1. Bi2CoSnO6 [P21/c, monoclinic]: r2SCAN+U root-mean-square displacement of Bi along one axis at 298 K 0.088 angstrom, root-mean-square displacement of Co along one axis at 298 K 0.077 angstrom, root-mean-square displacement of Sn along one axis at 298 K 0.064 angstrom, root-mean-square displacement of O along one axis at 298 K 0.097 angstrom
2. Bi4Si3O12 (bismuth orthosilicate) [I-43d, cubic]: DFT (r2SCAN) root-mean-square displacement of Bi along one axis at 298 K 0.078 angstrom, root-mean-square displacement of Si along one axis at 298 K 0.070 angstrom, root-mean-square displacement of O along one axis at 298 K 0.104 angstrom
3. LiEuPS4 [I41/acd, tetragonal]: DFT (r2SCAN) root-mean-square displacement of Li along one axis at 298 K 0.175 angstrom, root-mean-square displacement of Eu along one axis at 298 K 0.122 angstrom, root-mean-square displacement of P along one axis at 298 K 0.105 angstrom, root-mean-square displacement of S along one axis at 298 K 0.126 angstrom
4. Ba2LaF6 [Immm]: DFT (r2SCAN) root-mean-square displacement of Ba along one axis at 298 K 0.091 angstrom, root-mean-square displacement of La along one axis at 298 K 0.089 angstrom, root-mean-square displacement of F along one axis at 298 K 0.115 angstrom